{"formula": "amorphous In-Ga oxide (In:Ga = 1:2)", "case": "Ga atom (bonded to 6 O at 1.91 to 2.15 Å), defect-free, quenched sample 7", "xc": "LAK on r2SCAN geometries", "remark": "such values missed their lab check; a learned potential made the glass", "C_Q(⁷¹Ga) [MHz]": 19.6}
{"formula": "non-crystalline In-Ga oxide of metal composition In:Ga = 1:5", "case": "Ga atom (bonded to 4 O at 1.86 to 1.92 Å), sample 7, generated by quenching, no defect introduced", "xc": "r2SCAN with semicore states", "remark": "such values missed their lab check; a learned potential made the glass", "C_Q(⁷¹Ga) [MHz]": -25.3}